Computed values

According to r2SCAN meta-GGA, GaAlS₃ [Cc, monoclinic] has an elastic stiffness constant C46 of -2.3 GPa. At the r2SCAN meta-GGA level, CaPd4In8 [I4/mmm] shows a V/N of 20.5 Å³/atom.